First-principles data

| Formula | Space group | Functional | Result |
|---|---|---|---|
| thallium silver telluride (Tl$_3$AgTe$_2$) | P2$_1$/c | r2SCAN+rVV10 shifted to the HSE06 gap | refractive index in the long-wavelength limit 3.90; electronic part of the relative permittivity (ε$_{el}$) 15.2; refractive index at a wavelength of 589 nm 4.80; long-wavelength birefringence 0.133; birefringence Δn at 589 nm 0.934; direct absorption edge (α = 1 μm⁻¹) 1.25 eV |
| KLi$_2$SiF$_8$ | P$\bar{1}$ | r2SCAN shifted to the HSE06 gap | refractive index in the long-wavelength limit 1.39; electronic part of the relative permittivity (ε$_{el}$) 1.93; refractive index at a wavelength of 589 nm 1.40; long-wavelength birefringence 0.146; birefringence Δn at 589 nm 0.170; Abbe number (ν$_d$) 41 |